MPB, on r2SCAN predicts that ordered MgSe0.2S0.8 (I4/mmm) (gap: own, wavelength: 2000, height: 400) has a smallest distance between the centers of two waveguides for 2000 nm light of 2342 nm.
MPB, on r2SCAN with the gap of HSE06 predicts that CsCdP (P6_3/mmc) (gap: HSE06, wavelength: 2000, height: 310) has a smallest distance between the centers of two waveguides for 2000 nm light of 1536 nm.